Relaxed structures from a DFT study of Re on Zr's site at the I2 stacking fault on (0001) in Zr (P63/mmc)

They can include metastable forms and reference structures, such as a clean host or a free molecule. Learned potentials proposed many of the starting structures, and made any amorphous part.

A guest at one site (ReZr119), relaxed in r2SCAN:
120
Lattice="9.7341 -5.62 0 0 11.24 0 -1.6224 -0.9367 25.819" pbc="T T T"
Zr 8.172 4.72 2.447
Zr 8.121 -0.976 2.495
Zr 1.568 -0.866 2.513
Zr 4.839 -0.932 2.546
Zr 0.033 1.793 2.513
Zr 1.611 4.659 2.546
Zr 3.214 7.523 2.495
Zr 6.447 -3.72 2.566
Zr 3.283 1.897 2.56
Zr 6.502 1.884 2.552
Zr 4.881 4.691 2.552
Zr 0.001 7.445 2.566
Zr 4.848 -2.823 5.125
Zr 8.12 -2.806 5.093
Zr -0.004 -0.001 5.096
Zr 3.234 0.003 5.117
Zr 6.494 -0.014 5.087
Zr 1.618 2.801 5.117
Zr 4.854 2.804 5.136
Zr 8.107 2.828 5.104
Zr -0.022 5.612 5.125
Zr 3.233 5.633 5.087
Zr 6.501 5.609 5.104
Zr 1.628 8.437 5.093
Zr 6.492 -3.756 7.707
Zr 1.624 -0.949 7.7
Zr 4.86 -0.931 7.701
Zr 8.092 -0.95 7.701
Zr -0.012 1.883 7.7
Zr 3.227 1.865 7.717
Zr 6.491 1.863 7.699
Zr 1.623 4.677 7.701
Zr 4.857 4.692 7.699
Zr 8.091 4.673 7.701
Zr -0.008 7.502 7.707
Zr 3.222 7.485 7.701
Zr 4.858 -2.813 10.29
Zr 8.102 -2.814 10.299
Zr -0.009 -0.004 10.281
Zr 3.235 -0.005 10.301
Zr 6.479 -0.004 10.294
Zr 1.612 2.806 10.301
Zr 4.86 2.807 10.292
Zr 8.101 2.806 10.298
Zr -0.008 5.616 10.29
Zr 3.235 5.615 10.294
Zr 6.48 5.615 10.298
Zr 1.613 8.426 10.299
Zr 8.117 -4.685 12.889
Zr 3.25 -1.872 12.892
Zr 6.493 -1.871 12.892
Zr 1.623 0.939 12.886
Zr 4.87 0.941 12.89
Zr 8.116 0.938 12.887
Zr 3.248 3.749 12.89
Zr 6.492 3.75 12.894
Zr 0.002 3.753 12.892
Zr 1.624 6.561 12.892
Zr 4.869 6.561 12.887
Zr 0 9.374 12.889
Zr 6.491 -3.747 15.48
Zr 1.626 -0.937 15.478
Zr 4.869 -0.931 15.488
Zr 8.116 -0.931 15.486
Zr 0 1.879 15.478
Zr 3.25 1.878 15.483
Zr 6.493 1.873 15.483
Zr 1.627 4.684 15.488
Zr 4.868 4.689 15.483
Zr 8.116 4.687 15.489
Zr -0.001 7.497 15.48
Zr 3.25 7.496 15.486
Zr 8.109 -4.674 18.078
Zr 3.249 -1.866 18.079
Zr 6.483 -1.879 18.078
Zr 1.617 0.935 18.061
Zr 4.875 0.934 18.081
Zr 8.111 0.947 18.073
Zr 0.007 3.749 18.079
Zr 6.483 3.744 18.078
Zr 3.245 3.758 18.081
Zr 1.613 6.556 18.078
Zr 4.874 6.554 18.073
Zr 0.005 9.362 18.078
Zr 1.618 -0.93 20.643
Zr 8.097 -0.942 20.641
Zr 0.002 1.868 20.643
Zr 3.238 1.871 20.63
Zr 3.231 7.485 20.641
Zr 6.501 -3.74 20.668
Zr 4.877 -0.945 20.677
Zr 6.49 1.895 20.659
Zr 1.619 4.699 20.677
Zr 4.885 4.676 20.659
Zr 8.114 4.686 20.665
Zr 0.01 7.502 20.668
Zr 3.221 -1.864 23.224
Zr 8.115 0.892 23.204
Zr 1.664 0.962 23.208
Zr 4.885 0.951 23.22
Zr -0.005 3.724 23.224
Zr 3.265 3.757 23.22
Zr 4.829 6.584 23.204
Zr 8.15 -4.761 23.253
Zr 6.501 -1.91 23.274
Zr 6.559 3.789 23.327
Zr 1.595 6.588 23.274
Zr -0.049 9.441 23.253
Zr 6.554 -3.959 25.792
Zr 3.253 -3.711 25.793
Zr 1.553 -0.89 25.793
Zr 4.836 -0.946 25.794
Zr 0.004 1.792 25.793
Zr 6.492 1.844 25.795
Zr 3.263 1.885 25.793
Re 7.821 4.517 25.798
Zr -1.588 4.675 25.793
Zr 1.597 4.664 25.794
Zr 4.841 4.702 25.795
Zr -0.153 7.658 25.792

A guest at one site (ReZr119), relaxed in r2SCAN:
120
Lattice="9.7341 -5.62 0 0 11.24 0 -1.6224 -0.9367 25.819" pbc="T T T"
Zr 4.855 -2.77 0.04
Zr 3.208 0.084 0.019
Zr 1.676 2.738 0.019
Zr 0.028 5.591 0.04
Zr 4.8 2.772 0.091
Re 3.504 2.024 2.538
Zr 6.52 -3.736 2.56
Zr 8.1 -0.976 2.558
Zr 1.613 -0.856 2.56
Zr 4.797 -0.713 2.559
Zr 0.064 1.826 2.56
Zr 6.522 1.85 2.555
Zr 1.78 4.512 2.559
Zr 4.863 4.725 2.555
Zr 8.085 4.669 2.558
Zr 0.024 7.517 2.56
Zr 3.204 7.505 2.558
Zr 4.783 2.763 4.995
Zr 4.848 -2.773 5.069
Zr 8.129 -2.822 5.128
Zr -0.051 -0.028 5.137
Zr 6.521 -0.032 5.144
Zr 3.2 0.075 5.089
Zr 1.664 2.735 5.089
Zr 8.083 2.797 5.132
Zr 0.021 5.587 5.069
Zr 6.463 5.603 5.132
Zr 3.232 5.665 5.144
Zr 1.62 8.453 5.128
Zr 6.466 -3.736 7.681
Zr 4.844 -0.951 7.69
Zr 1.612 -0.929 7.716
Zr 8.119 -0.926 7.711
Zr 0.001 1.862 7.716
Zr 3.239 1.871 7.685
Zr 6.457 1.884 7.696
Zr 1.597 4.672 7.69
Zr 4.859 4.652 7.696
Zr 8.119 4.689 7.724
Zr -0.003 7.469 7.681
Zr 3.256 7.496 7.711
Zr 4.862 -2.811 10.294
Zr 8.099 -2.814 10.29
Zr -0.003 -0.001 10.316
Zr 3.238 -0.005 10.293
Zr 6.479 -0.002 10.294
Zr 1.613 2.809 10.293
Zr 4.86 2.807 10.293
Zr 8.108 2.804 10.287
Zr -0.004 5.618 10.294
Zr 3.237 5.613 10.294
Zr 6.481 5.621 10.287
Zr 1.612 8.423 10.29
Zr 8.113 -4.677 12.89
Zr 3.247 -1.867 12.889
Zr 6.495 -1.867 12.888
Zr 1.629 0.942 12.894
Zr 4.873 0.941 12.889
Zr 8.117 0.94 12.888
Zr 0.005 3.747 12.889
Zr 3.25 3.751 12.889
Zr 6.497 3.752 12.882
Zr 1.629 6.56 12.888
Zr 4.871 6.561 12.888
Zr 0.005 9.366 12.89
Zr 6.494 -3.739 15.483
Zr 1.628 -0.929 15.484
Zr 4.875 -0.935 15.479
Zr 8.114 -0.934 15.484
Zr 0.008 1.876 15.484
Zr 3.248 1.876 15.484
Zr 6.495 1.881 15.481
Zr 1.627 4.691 15.479
Zr 4.875 4.686 15.481
Zr 8.114 4.686 15.48
Zr 0.007 7.495 15.483
Zr 3.247 7.496 15.484
Zr 8.114 -4.678 18.07
Zr 3.248 -1.869 18.074
Zr 6.49 -1.871 18.079
Zr 1.623 0.938 18.085
Zr 4.871 0.939 18.074
Zr 8.113 0.942 18.078
Zr 0.004 3.749 18.074
Zr 6.489 3.747 18.077
Zr 3.247 3.751 18.074
Zr 1.623 6.558 18.079
Zr 4.871 6.557 18.078
Zr 0.005 9.367 18.07
Zr 8.12 4.689 20.638
Zr 6.488 -3.751 20.656
Zr 1.626 -0.944 20.656
Zr 4.861 -0.93 20.651
Zr 8.123 -0.931 20.655
Zr -0.005 1.882 20.656
Zr 3.254 1.88 20.654
Zr 6.491 1.865 20.659
Zr 1.624 4.676 20.651
Zr 4.86 4.691 20.659
Zr -0.006 7.496 20.656
Zr 3.254 7.502 20.655
Zr 8.118 -4.687 23.229
Zr 6.505 -1.862 23.225
Zr 1.622 0.938 23.248
Zr 4.851 0.948 23.242
Zr 3.246 3.729 23.242
Zr 6.498 3.753 23.213
Zr 1.639 6.566 23.225
Zr -0.001 9.375 23.229
Zr 3.232 -1.878 23.253
Zr 8.118 0.923 23.262
Zr -0.011 3.74 23.253
Zr 4.857 6.571 23.262
Zr 6.514 -3.752 25.805
Zr 4.907 -0.964 25.784
Zr 6.472 1.866 25.8
Zr 1.618 4.733 25.784
Zr 4.851 4.674 25.8
Zr 8.068 4.659 25.791
Zr 0.007 7.519 25.805

A guest at one site (ReZr119), relaxed in r2SCAN:
120
Lattice="9.7341 -5.62 0 0 11.24 0 -1.6224 -0.9367 25.819" pbc="T T T"
Zr 0.016 0.01 0.014
Zr 3.244 -0.004 0.007
Zr 1.618 2.812 0.007
Zr 8.106 -0.953 2.539
Zr 3.228 7.498 2.539
Zr 6.51 -3.752 2.583
Zr 1.651 -0.929 2.615
Zr 4.858 -0.906 2.582
Zr 0.021 1.895 2.615
Zr 3.25 1.877 2.592
Zr 6.52 1.876 2.555
Zr 1.644 4.661 2.582
Zr 4.884 4.709 2.555
Zr 8.111 4.683 2.596
Zr 0.005 7.514 2.583
Zr 4.868 -2.802 5.095
Zr 6.543 -0.001 5.111
Zr 4.887 2.822 5.059
Zr 0.007 5.617 5.095
Zr 3.27 5.668 5.111
Zr 8.123 -2.79 5.162
Zr -0.01 -0.005 5.174
Zr 8.094 2.793 5.179
Zr 6.465 5.614 5.179
Zr 1.644 8.431 5.162
Zr 3.318 0.108 5.31
Zr 1.753 2.82 5.31
Zr 6.366 -3.828 7.72
Zr 4.892 -1.116 7.707
Zr 1.535 -0.975 7.7
Zr 8.055 -0.902 7.725
Re 2.751 1.589 7.703
Zr 5.901 1.695 7.733
Zr -0.078 1.818 7.7
Zr 4.417 4.264 7.733
Zr 7.92 4.573 7.725
Zr 1.479 4.796 7.707
Zr -0.132 7.428 7.72
Zr 3.245 7.427 7.725
Zr 3.32 0.1 10.086
Zr 1.746 2.826 10.086
Zr -0.007 -0.003 10.244
Zr 8.128 -2.819 10.264
Zr 6.517 -0.014 10.334
Zr 8.102 2.778 10.261
Zr 6.456 5.628 10.261
Zr 3.246 5.651 10.334
Zr 1.622 8.45 10.264
Zr 4.877 -2.81 10.352
Zr 4.906 2.833 10.408
Zr 0.004 5.629 10.352
Zr 3.265 -1.84 12.834
Zr 1.658 0.958 12.784
Zr 0.039 3.748 12.834
Zr 8.124 -4.686 12.86
Zr 6.536 -1.879 12.901
Zr 4.871 0.916 12.891
Zr 8.112 0.97 12.905
Zr 3.228 3.761 12.891
Zr 6.503 3.755 12.897
Zr 4.896 6.541 12.905
Zr 1.64 6.601 12.901
Zr 0.003 9.38 12.86
Zr 1.638 -0.915 15.433
Zr 0.026 1.877 15.433
Zr 6.517 -3.751 15.481
Zr 4.881 -0.941 15.47
Zr 8.143 -0.934 15.469
Zr 3.243 1.873 15.457
Zr 6.49 1.876 15.482
Zr 1.625 4.699 15.47
Zr 4.87 4.684 15.482
Zr 8.132 4.695 15.472
Zr 0.009 7.521 15.481
Zr 3.262 7.52 15.469
Zr 1.625 0.939 18.046
Zr 8.126 -4.673 18.062
Zr 3.247 -1.86 18.054
Zr 6.498 -1.866 18.063
Zr 4.876 0.943 18.065
Zr 8.124 0.94 18.067
Zr 0.012 3.743 18.054
Zr 3.254 3.752 18.065
Zr 6.502 3.755 18.067
Zr 1.633 6.562 18.063
Zr 4.876 6.566 18.067
Zr 0.015 9.375 18.062
Zr 6.499 -3.74 20.644
Zr 1.629 -0.926 20.641
Zr 4.877 -0.934 20.639
Zr 8.119 -0.935 20.639
Zr 0.012 1.875 20.641
Zr 3.247 1.875 20.636
Zr 6.498 1.882 20.643
Zr 1.629 4.692 20.639
Zr 4.878 4.687 20.643
Zr 8.119 4.688 20.641
Zr 0.011 7.499 20.644
Zr 3.249 7.499 20.639
Zr 8.121 -4.685 23.229
Zr 3.244 -1.871 23.225
Zr 6.497 -1.868 23.229
Zr 1.629 0.941 23.233
Zr 4.871 0.945 23.219
Zr 8.119 0.937 23.226
Zr 0.001 3.746 23.225
Zr 3.253 3.747 23.219
Zr 6.506 3.756 23.236
Zr 1.63 6.562 23.229
Zr 4.87 6.564 23.226
Zr 0.003 9.377 23.229
Zr 6.506 -3.759 25.805
Zr 3.261 -3.737 25.812
Zr 4.861 -0.932 25.794
Zr 3.251 1.877 25.805
Zr 6.498 1.876 25.806
Zr -1.607 4.694 25.812
Zr 1.623 4.677 25.794
Zr 4.873 4.69 25.806
Zr -0.002 7.515 25.805

A guest at one site (ReZr119), relaxed in r2SCAN:
120
Lattice="9.7341 -5.62 0 0 11.24 0 -1.6224 -0.9367 25.819" pbc="T T T"
Zr 6.465 -3.765 2.557
Zr 1.597 -0.96 2.581
Zr 8.061 -0.963 2.574
Zr 4.819 -0.938 2.579
Zr 3.191 1.845 2.58
Zr 6.457 1.844 2.564
Zr -0.035 1.868 2.581
Zr 1.595 4.647 2.579
Zr 4.823 4.674 2.564
Zr 8.067 4.661 2.557
Zr -0.031 7.485 2.557
Zr 3.194 7.467 2.574
Zr 4.807 -2.829 5.125
Zr 4.8 2.774 5.133
Zr 8.042 2.766 5.127
Zr -0.049 5.582 5.125
Zr 6.414 5.586 5.127
Zr 8.07 -2.855 5.163
Zr -0.058 -0.031 5.16
Zr 3.172 -0.038 5.197
Zr 6.415 -0.041 5.17
Zr 1.551 2.771 5.197
Zr 3.169 5.58 5.17
Zr 1.56 8.421 5.163
Zr 6.354 -3.755 7.678
Zr 8.038 -0.961 7.724
Zr 6.392 1.848 7.723
Zr 4.794 4.616 7.723
Zr 8.077 4.666 7.671
Zr -0.077 7.384 7.678
Zr 3.184 7.446 7.724
Zr 4.728 -0.982 7.789
Zr 3.181 1.84 7.771
Zr 1.511 4.589 7.789
Zr 1.424 -0.957 7.85
Zr -0.119 1.716 7.85
Re -0.055 -0.029 10.217
Zr 8.133 2.887 10.217
Zr 6.564 5.605 10.217
Zr 4.835 -2.842 10.316
Zr 7.996 -2.716 10.273
Zr 6.379 0.028 10.314
Zr 4.781 2.763 10.336
Zr 3.211 5.515 10.314
Zr -0.046 5.612 10.316
Zr 1.643 8.287 10.273
Zr 2.961 -0.075 10.406
Zr 1.413 2.606 10.406
Zr 8.371 -4.638 12.602
Zr 0.166 9.573 12.602
Zr 8.21 1.064 12.823
Zr 5.024 6.582 12.823
Zr 3.38 -1.86 12.924
Zr 6.606 -1.799 12.921
Zr 4.955 0.972 12.91
Zr 3.317 3.81 12.91
Zr 6.566 3.794 12.875
Zr 0.077 3.862 12.924
Zr 1.742 6.625 12.921
Zr 1.785 1.033 13.067
Zr 6.603 -3.753 15.396
Zr 8.244 4.763 15.355
Zr 0.048 7.599 15.396
Zr 1.695 -0.958 15.466
Zr 4.907 -0.882 15.493
Zr 8.211 -0.838 15.481
Zr 3.351 1.938 15.521
Zr 6.572 1.899 15.467
Zr 0.016 1.951 15.466
Zr 1.687 4.695 15.493
Zr 4.928 4.747 15.467
Zr 3.377 7.535 15.481
Zr 8.153 -4.664 18.026
Zr 6.545 -1.855 18.026
Zr 6.548 3.784 18.025
Zr 1.663 6.6 18.026
Zr 0.035 9.397 18.026
Zr 3.294 -1.839 18.086
Zr 1.665 0.964 18.053
Zr 4.935 0.967 18.08
Zr 8.173 0.976 18.063
Zr 0.051 3.776 18.086
Zr 3.302 3.795 18.08
Zr 4.929 6.594 18.063
Zr 6.521 -3.72 20.621
Zr 1.642 -0.912 20.637
Zr 4.905 -0.927 20.64
Zr 8.124 -0.921 20.635
Zr 0.029 1.883 20.637
Zr 3.257 1.883 20.636
Zr 6.519 1.907 20.636
Zr 1.647 4.716 20.64
Zr 4.908 4.696 20.636
Zr 8.133 4.698 20.614
Zr 0.036 7.512 20.621
Zr 3.262 7.5 20.635
Zr 8.114 -4.684 23.214
Zr 3.246 -1.87 23.223
Zr 6.497 -1.869 23.222
Zr 1.627 0.942 23.226
Zr 4.869 0.943 23.219
Zr 8.118 0.937 23.215
Zr 3.249 3.749 23.219
Zr 0.001 3.751 23.223
Zr 6.501 3.756 23.221
Zr 1.628 6.565 23.222
Zr 4.868 6.566 23.215
Zr -0.002 9.374 23.214
Zr 6.477 -3.757 25.8
Zr 1.604 -0.944 25.808
Zr 4.85 -0.947 25.805
Zr 8.095 -0.943 25.81
Zr -0.018 1.866 25.808
Zr 3.226 1.865 25.809
Zr 6.473 1.865 25.795
Zr 1.602 4.677 25.805
Zr 4.849 4.677 25.795
Zr 8.1 4.679 25.813
Zr -0.018 7.492 25.8
Zr 3.229 7.487 25.81
